DFT results

compound  space group  system  method  remark  result
cubic CHf  Fm-3m, no. 225  interstitial Cl, a further low-energy defect structure, host C dislodged to an off-lattice position by Cl taking its site, 6 Hf and 6 C around the Cl atom, which lies 0.04 Å from the closest ideal C site  RPBE on rescaled r²SCAN geometries  not checked against measurements  relative energy (above r2SCAN's most stable site, which has Cl next to 6 Hf and 2 C, host C displaced off the lattice sites; without zero-point energy) 0.05 eV
cubic CoSi2  Fm-3m, no. 225  interstitial O, a further low-energy site, O surrounded by 2 Si and 2 Co, offset 1.33 Å from the closest undisplaced Si position  DFT (r2SCAN)  not checked against measurements  relative energy (above r2SCAN's most stable site, which has O next to 2 Si, host Co displaced off the lattice sites; without zero-point energy) 0.04 eV
hexagonal B2Ta  P6/mmm, no. 191  interstitial C, a further low-energy defect structure, 2 B adjacent to the C atom, which lies 1.03 Å from the closest ideal B site  RPBE on rescaled r²SCAN geometries  not checked against measurements; the real crystal is probably full of vacancies, unlike this ideal one  relative energy (above r2SCAN's most stable site, which has C next to 2 B, host B displaced off the lattice sites; without zero-point energy) 0.18 eV
orthorhombic MoN  Pnma, no. 62  interstitial C, a further low-energy position, kick-out configuration with C in place of N and host N off its regular sites, C neighboring 6 Mo and lying 0.07 Å off the closest ideal N site  DFT (r2SCAN)  not checked against measurements  relative energy (above r2SCAN's most stable site, which has C next to 6 Mo, host N displaced off the lattice sites; without zero-point energy) 0.05 eV
trigonal Al3Ni2  P-3m1, no. 164  interstitial C, secondary low-energy site, 5-fold Al coordination of C, distorted Ni sublattice, 0.71 Å off the nearest ideal Ni site  r²SCAN+rVV10 on rescaled r²SCAN geometries  not checked against measurements  relative energy (above r2SCAN's most stable site, which has C next to 1 Ni and 4 Al; without zero-point energy) 0.04 eV